Simulation summary

| Crystal | Symmetry | System | Method | Remark | Result |
|---|---|---|---|---|---|
| Na2Zn2GeSn | P-6m2, hexagonal | in the Sr2Zn2GeSn lattice | LDA+U | - | density of states N(E) averaged over approximately EF ± 0.2 eV 0.534 states/eV per atom |
| CrRu3 | Pm-3m | +1.6% uniaxial strain along [001] | BEEF-vdW | - | density of states N(E) averaged over approximately EF ± 0.2 eV 1.163 states/eV per atom; average Fermi velocity 4.129 10⁵ m/s; elastic strain energy 2.790 meV per atom; applied uniaxial stress (σ > 0 for tension) 3.933 GPa |
| Ni3Ir2Co5 | P3m1, trigonal | - | v2-sregTM | - | density of states N(E) averaged over approximately EF ± 0.2 eV 1.087 states/eV per atom; spin polarization P close to the Fermi level -36.44 %; largest local spin magnetic moment μ_spin 1.796 μ_B |
| Eu2BiSb2 | Immm, orthorhombic | -1% [010] uniaxial strain | PBEsol | - | density of states N(E) averaged over approximately EF ± 0.2 eV 1.942 states/eV per atom; spin polarization P close to the Fermi level 81.71 %; largest local spin magnetic moment μ_spin 6.526 μ_B; elastic strain energy 0.614 meV per atom; applied uniaxial stress (σ > 0 for tension) -0.631 GPa |
| Ba2ScBiN6 | P4/mmm, tetragonal | +2.4% strain along the [110] axis, no transverse cell relaxation | r2SCAN | - | density of states N(E) averaged over approximately EF ± 0.2 eV 1.086 states/eV per atom; elastic strain energy 4.059 meV per atom; applied uniaxial stress (σ > 0 for tension) 3.309 GPa |
| PbZn4Te5 | I4/mmm, tetragonal | - | LDA | - | density of states N(E) averaged over approximately EF ± 0.2 eV 0.432 states/eV per atom |
| Ba2RuFeSe6 | Fm-3m | - | r2SCAN | - | density of states N(E) averaged over approximately EF ± 0.2 eV 0.654 states/eV per atom; spin polarization P close to the Fermi level -41.34 %; largest local spin magnetic moment μ_spin 3.440 μ_B |
| Mn2NbB4 | Immm, orthorhombic | - | MS-B86bl | - | density of states N(E) averaged over approximately EF ± 0.2 eV 0.295 states/eV per atom; spin polarization P close to the Fermi level -28.11 %; largest local spin magnetic moment μ_spin 2.186 μ_B |
| CaYAg2Sn2 | P-3m1, trigonal | - | r2SCAN+D3(BJ) | - | density of states N(E) averaged over approximately EF ± 0.2 eV 0.421 states/eV per atom |
| Mn3FePd4 | P2/m | - | PBEsol | - | density of states N(E) averaged over approximately EF ± 0.2 eV 0.695 states/eV per atom; spin polarization P close to the Fermi level -54.41 %; largest local spin magnetic moment μ_spin 3.787 μ_B |
| ScSe4 | P4/mcc, tetragonal | - | PBEsol | - | density of states N(E) averaged over approximately EF ± 0.2 eV 0.293 states/eV per atom |
| Ir2Ni | P-3m1 | +0.75% biaxial strain in the (11-20) plane | PBEsol+SOC | - | density of states N(E) averaged over approximately EF ± 0.2 eV 1.362 states/eV per atom; average Fermi velocity 3.540 10⁵ m/s |
| Zr2InN | P63/mmc | - | mBEEF | - | density of states N(E) averaged over approximately EF ± 0.2 eV 0.404 states/eV per atom |
| Y3Pd2In3 | P-62m, hexagonal | - | optB86b-vdW | - | density of states N(E) averaged over approximately EF ± 0.2 eV 0.598 states/eV per atom |
| VB3 | R-3m | - | MGGAC | - | density of states N(E) averaged over approximately EF ± 0.2 eV 0.154 states/eV per atom |
| NaRuS2 | P-3m1, trigonal | - | r2SCAN+SOC | - | density of states N(E) averaged over approximately EF ± 0.2 eV 0.987 states/eV per atom |
| In5PSb4 | R3m | - | r2SCAN | - | density of states N(E) averaged over approximately EF ± 0.2 eV 0.038 states/eV per atom |
| Ti2Nb2Cu3 | P3m1, trigonal | - | PBEsol | - | density of states N(E) averaged over approximately EF ± 0.2 eV 1.090 states/eV per atom |
| Lu3Rh2Pt | P4/mmm, tetragonal | - | MS-PBEl | doubtful | density of states N(E) averaged over approximately EF ± 0.2 eV 0.402 states/eV per atom |
| USiS | P4/nmm, tetragonal | (001) biaxial strain, ε = +2.4% | PBEsol+SOC | - | density of states N(E) averaged over approximately EF ± 0.2 eV 1.699 states/eV per atom; largest local spin magnetic moment μ_spin 1.265 μ_B; largest orbital moment magnitude on any atom 1.661 μ_B |
| YPt2B2 | Fddd, orthorhombic | - | r2SCAN | - | density of states N(E) averaged over approximately EF ± 0.2 eV 0.378 states/eV per atom |
| CeIrAl4Ga2 | P4/mmm, tetragonal | [110], [001] shear strain component = +6.75% | r2SCAN | - | density of states N(E) averaged over approximately EF ± 0.2 eV 0.720 states/eV per atom; elastic strain energy 17.96 meV per atom; shear stress component 4.646 GPa |
| VRe | Pm-3m, cubic | - | PBEsol | - | density of states N(E) averaged over approximately EF ± 0.2 eV 0.482 states/eV per atom; average Fermi velocity 5.189 10⁵ m/s; E − E(Imma) -32.64 meV per atom |
| VMoSi3C5 | P3m1, trigonal | - | r2SCAN+rVV10 | - | density of states N(E) averaged over approximately EF ± 0.2 eV 0.276 states/eV per atom |
| Pt7Al | Fm-3m, cubic | +3% [111] uniaxial strain | PBEsol | doubtful: the average over energy may be far from the value at the Fermi level itself, and can even change the other way | density of states N(E) averaged over approximately EF ± 0.2 eV 1.069 states/eV per atom |
| V3W2Al | P4/mmm, tetragonal | - | optB88-vdW | - | density of states N(E) averaged over approximately EF ± 0.2 eV 0.781 states/eV per atom |
| In8GaSi | P1, triclinic | - | AM05 | - | density of states N(E) averaged over approximately EF ± 0.2 eV 0.433 states/eV per atom |
| monoclinic NbTe2 | C2/m, monoclinic | - | r2SCAN+D3(BJ) | - | density of states N(E) averaged over approximately EF ± 0.2 eV 0.388 states/eV per atom |
| VNb2Si2C5 | P3m1, trigonal | - | MS2 | - | density of states N(E) averaged over approximately EF ± 0.2 eV 0.511 states/eV per atom |
| MnP-type MoAs | Pnma | -0.75% uniaxial strain along [010] | r2SCAN+rVV10 | - | density of states N(E) averaged over approximately EF ± 0.2 eV 0.526 states/eV per atom; elastic strain energy 0.466 meV per atom; applied uniaxial stress (σ > 0 for tension) -1.421 GPa |
| Au7Ni2 | P-31m, trigonal | -1.5% strain along the [1-100] axis, no transverse cell relaxation | r2SCAN+rVV10+SOC | - | density of states N(E) averaged over approximately EF ± 0.2 eV 0.589 states/eV per atom |
| MoPt4Ni3 | I4/mmm, tetragonal | 1.5 GPa | PBEsol | - | density of states N(E) averaged over approximately EF ± 0.2 eV 1.341 states/eV per atom |